Q: What does harmonic transition-state theory on RPBE//rev-vdW-DF2 give for the reaction Ru(EtCp)2* → Ru(EtCp)* + (EtCp)* on Ru(10-15) precovered with 1.2 (EtCp) per nm² (cell cross-section 1.69 nm^2) (remark: the barrier may be far too high, as the path may not begin at the reactant's lowest pose; may be too fast, as any rise to the separated fragments isn't counted)?
A: The log10 of the reaction probability per collision from the gas (300 °C, if the layer doesn't block it) is -10.0.

Q: What does harmonic transition-state theory on RPBE//rev-vdW-DF2 give for N₂* dissociation to 2 N* on NH/Rh(211) at a coverage of 9.4 NH/nm² (cell cross-section 1.07 nm^2) (remark: the barrier may be too high, as the path starts above the reactants' lowest state; the layer rearranges into a higher form than its reference, and a lower one may exist)?
A: The log10 of the reaction probability per collision from the gas (300 °C, if the layer doesn't block it) is -34.5.